First-principles data

[HSE06 hybrid DFT] barium hafnium zirconium oxide (Ba2Hf2ZrO8) (C2/m) (remark: doubtful: it includes the strain energy of another functional's geometry): energy of mixing from Ba2Hf3O8 and Ba2Zr3O8 in the C2/m structure = 3.687 meV/atom